Q: What does r2SCAN+rVV10 give for Bi4 cluster on Ir(111) (lowest flat-lying form)?
A: The shortest intracluster Bi–Bi distance is 3.46 angstrom, the d_min(Ir_surf) is 2.66 angstrom, the net Bader charge of the cluster is 1.89 e, the net spin magnetisation of the cluster by Hirshfeld partitioning is 0.0 μB and the cluster–support adhesion energy, E_adh (gas-phase cluster fixed in the adsorbed geometry as reference, positive for binding) is 13.92 eV.

Task: estimate the r2SCAN+rVV10 result for Bi_4/(2×1)-O/Mo(110) (θ_O = 0.5 ML, O at 3-fold hollow sites) (lowest heaped or upright form).
Answer: shortest intracluster Bi–Bi distance 2.99 angstrom, d_min(Mo_surf) 2.95 angstrom, net Bader charge of the cluster 0.27 e, net spin magnetisation of the cluster by Hirshfeld partitioning 0.0 μB and cluster–support adhesion energy, E_adh (gas-phase cluster fixed in the adsorbed geometry as reference, positive for binding) 3.50 eV